formula  space group  theory  depth of the self-trapped hole's level [eV]  hole self-trapping energy [eV]
aluminium tantalate  C2/m, No. 12  r2SCAN  2.07  0.709
ScHO  R-3m, No. 166  r2SCAN  1.21  0.302
Sm2O2Te  I4/mmm  r2SCAN  0.63  0.025
COS  R3m  r²SCAN+rVV10  1.12  0.251